| compound | method | remark | result |
|---|---|---|---|
| O/Nb(1 ML)/Rh/Nb(110) system subjected to -2% strain | r²SCAN (VASP, free layers: 2, k points: 12, layers: 4) | - | oxygen adsorption energy (θ = 1/4 ML) -5.25 eV; adsorption energy of oxygen on increasing the coverage from 1/4 to 1/2 ML -4.81 eV |
| O-covered Pd(111) under a strain of -2.7% | r²SCAN (our DFT code, four layers) | - | oxygen adsorption energy (θ = 1/4 ML) -1.36 eV; change in work function at a coverage of 1/4 monolayer 0.52 eV |
| oxygen on a monolayer of Co on Ni(111) at +3% strain | r²SCAN (our DFT code, four layers) | - | oxygen adsorption energy (θ = 1/4 ML) -3.04 eV; adsorption energy of oxygen on increasing the coverage from 1/4 to 1/2 ML -1.99 eV |
| atomic oxygen on the Al monolayer supported on Ir/Rh(111) | the mean of r²SCAN and BEEF-vdW | - | oxygen adsorption energy (θ = 1/4 ML) -4.86 eV; adsorption energy of oxygen on increasing the coverage from 1/4 to 1/2 ML -4.75 eV; differential adsorption energy of oxygen on going from 1/2 to 1 monolayer -4.89 eV; change in work function at a coverage of 1/4 monolayer 0.27 eV; wavenumber of the perpendicular mode of adsorbed O at 1/4 ML 483 cm^-1; swap energy of the two topmost layers of the oxygen-covered surface 1.3 eV atom⁻¹ |
| oxygen on a monolayer of Al on Re(0001) at +2% strain | the mean of r²SCAN and BEEF-vdW | - | oxygen adsorption energy (θ = 1/4 ML) -4.64 eV; adsorption energy of oxygen on increasing the coverage from 1/4 to 1/2 ML -4.32 eV; differential adsorption energy of oxygen on going from 1/2 to 1 monolayer -4.87 eV; wavenumber of the perpendicular mode of adsorbed O at 1/4 ML 474 cm^-1; swap energy of the two topmost layers of the oxygen-covered surface 1.2 eV atom⁻¹ |
| oxygen on a monolayer of Tc on Pd(111) | the mean of r²SCAN and BEEF-vdW | - | oxygen adsorption energy (θ = 1/4 ML) -3.91 eV; adsorption energy of oxygen on increasing the coverage from 1/4 to 1/2 ML -3.47 eV; swap energy of the two topmost layers of the oxygen-covered surface 0.73 eV atom⁻¹ |
| O/Zr(1 ML)/Hf/Zr(0001) system subjected to -1.3% strain | HSE06 (VASP, free layers: 2, k points: 12, layers: 4) | - | oxygen adsorption energy (θ = 1/4 ML) -6.09 eV; change in work function at a coverage of 1/4 monolayer -0.34 eV |
| O-covered Sc(0001) under a strain of +3% | RPA (GPAW, cutoff ev: 380, k points: 12) | - | oxygen adsorption energy (θ = 1/4 ML) -6.67 eV; adsorption energy of oxygen on increasing the coverage from 1/4 to 1/2 ML -6.67 eV |
| oxygen on +1%-strained Pd_ML/Ir/Rh(111) | the mean of r²SCAN and BEEF-vdW | - | oxygen adsorption energy (θ = 1/4 ML) -1.06 eV; adsorption energy of oxygen on increasing the coverage from 1/4 to 1/2 ML -0.35 eV; swap energy of the two topmost layers of the oxygen-covered surface 0.070 eV atom⁻¹ |
| O/Pt/Pt/Pd(111) | RPA (VASP, free layers: 2, layers: 4) | - | oxygen adsorption energy (θ = 1/4 ML) -1.05 eV |
| O-covered Pt(111) under a strain of +1% | r²SCAN (our DFT code, four layers) | - | oxygen adsorption energy (θ = 1/4 ML) -1.33 eV; change in work function at a coverage of 1/4 monolayer 0.11 eV |
| O-covered Tc(0001) under a strain of +3% | the mean of r²SCAN and BEEF-vdW | - | oxygen adsorption energy (θ = 1/4 ML) -3.82 eV; swap energy of the two topmost layers of the oxygen-covered surface 0.00 eV atom⁻¹ |
| O adsorbed on monolayer Co on Rh(111) under -4% strain | the mean of r²SCAN and BEEF-vdW | - | oxygen adsorption energy (θ = 1/4 ML) -2.80 eV; adsorption energy of oxygen on increasing the coverage from 1/4 to 1/2 ML -1.53 eV; differential adsorption energy of oxygen on going from 1/2 to 1 monolayer -1.64 eV; change in work function at a coverage of 1/4 monolayer 0.50 eV; swap energy of the two topmost layers of the oxygen-covered surface 0.35 eV atom⁻¹ |
| oxygen on +1%-strained Rh_ML/Ir/Au(111) | the mean of r²SCAN and BEEF-vdW | - | oxygen adsorption energy (θ = 1/4 ML) -2.35 eV; adsorption energy of oxygen on increasing the coverage from 1/4 to 1/2 ML -1.98 eV; swap energy of the two topmost layers of the oxygen-covered surface -0.13 eV atom⁻¹ |
| O-covered Ir(111) under a strain of -1.3% | BEEF-vdW (VASP, free layers: 2, k points: 12, layers: 4, spin orbit: False) | - | oxygen adsorption energy (θ = 1/4 ML) -1.45 eV; wavenumber of the perpendicular mode of adsorbed O at 1/4 ML 487 cm^-1 |
| oxygen on a monolayer of Ir on Os(0001) | the mean of r²SCAN and BEEF-vdW | - | oxygen adsorption energy (θ = 1/4 ML) -1.47 eV; adsorption energy of oxygen on increasing the coverage from 1/4 to 1/2 ML -1.21 eV; differential adsorption energy of oxygen on going from 1/2 to 1 monolayer -0.26 eV; change in work function at a coverage of 1/4 monolayer 0.50 eV; wavenumber of the perpendicular mode of adsorbed O at 1/4 ML 491 cm^-1; swap energy of the two topmost layers of the oxygen-covered surface -0.044 eV atom⁻¹ |
| oxygen on a monolayer of Ru on Pd(111) | BEEF-vdW (Quantum ESPRESSO, free layers: 2, k points: 12, layers: 4) | - | oxygen adsorption energy (θ = 1/4 ML) -3.15 eV |
| O adsorbed on monolayer Ru on Ag(111) under -2% strain | the mean of r²SCAN and BEEF-vdW | - | oxygen adsorption energy (θ = 1/4 ML) -3.84 eV; swap energy of the two topmost layers of the oxygen-covered surface 1.3 eV atom⁻¹ |
| O/Fe(1 ML)/Ni/Fe(110) system subjected to +3% strain | the mean of r²SCAN and BEEF-vdW | - | oxygen adsorption energy (θ = 1/4 ML) -3.54 eV; swap energy of the two topmost layers of the oxygen-covered surface 0.25 eV atom⁻¹ |
| O-covered Re(0001) under a strain of -0.4% | HSE06 (our DFT code, free layers: 2, k points: 12, layers: 4) | - | oxygen adsorption energy (θ = 1/4 ML) -3.71 eV; change in work function at a coverage of 1/4 monolayer 0.09 eV |
| O adsorbed on monolayer Ru on Ir(111) under +7.5% strain | PET-MAD (a learned potential) | - | oxygen adsorption energy (θ = 1/4 ML) -4.34 eV; adsorption energy of oxygen on increasing the coverage from 1/4 to 1/2 ML -3.71 eV; differential adsorption energy of oxygen on going from 1/2 to 1 monolayer -2.81 eV; wavenumber of the perpendicular mode of adsorbed O at 1/4 ML 400 cm^-1 |
| adsorbed oxygen on a single-layer Mo skin on Tc(0001) | PET-MAD (a learned potential) | - | oxygen adsorption energy (θ = 1/4 ML) -5.44 eV; adsorption energy of oxygen on increasing the coverage from 1/4 to 1/2 ML -4.94 eV; differential adsorption energy of oxygen on going from 1/2 to 1 monolayer -4.57 eV; wavenumber of the perpendicular mode of adsorbed O at 1/4 ML 535 cm^-1 |
| O/V(110) adsorption system | HSE06 (VASP, free layers: 2, layers: 4) | - | oxygen adsorption energy (θ = 1/4 ML) -5.39 eV; change in work function at a coverage of 1/4 monolayer -0.36 eV |
| O-covered Co(0001) under a strain of +1% | BEEF-vdW (VASP, free layers: 2, k points: 12, layers: 4) | - | oxygen adsorption energy (θ = 1/4 ML) -2.49 eV; change in work function at a coverage of 1/4 monolayer 0.76 eV |
| O adsorbed on monolayer Mo on Ru(0001) under +1% strain | the mean of r²SCAN and BEEF-vdW | - | oxygen adsorption energy (θ = 1/4 ML) -4.35 eV; swap energy of the two topmost layers of the oxygen-covered surface 0.47 eV atom⁻¹ |
| O* on Ti_ML/Zr/Ti(0001) | the mean of r²SCAN and BEEF-vdW | a layer is far from its own lattice | oxygen adsorption energy (θ = 1/4 ML) -6.36 eV; change in work function at a coverage of 1/4 monolayer -0.10 eV; swap energy of the two topmost layers of the oxygen-covered surface 0.19 eV atom⁻¹ |
| O adsorbed on monolayer Cu on Ni(111) under +2.5% strain | the mean of r²SCAN and BEEF-vdW | - | oxygen adsorption energy (θ = 1/4 ML) -1.58 eV; adsorption energy of oxygen on increasing the coverage from 1/4 to 1/2 ML -0.23 eV; swap energy of the two topmost layers of the oxygen-covered surface -0.40 eV atom⁻¹ |
| oxygen on a monolayer of Rh on Ag(111) | the mean of r²SCAN and BEEF-vdW | - | oxygen adsorption energy (θ = 1/4 ML) -2.98 eV; adsorption energy of oxygen on increasing the coverage from 1/4 to 1/2 ML -2.28 eV; swap energy of the two topmost layers of the oxygen-covered surface 0.82 eV atom⁻¹ |
| O-covered Cu(111) under a strain of +9% | RPA (VASP, free layers: 2, layers: 4) | - | oxygen adsorption energy (θ = 1/4 ML) -2.48 eV; adsorption energy of oxygen on increasing the coverage from 1/4 to 1/2 ML -0.84 eV |